Computed values

Q: What does r²SCAN+rVV10//rev-vdW-DF2 give for the reaction MoO2(acac)* → MoO2* + acac* on Mo(321) (acac: acetylacetonate) (remark: this method puts whole depositions too far uphill)?
A: The reaction energy at infinite separation of the adsorbed species is -0.75 eV.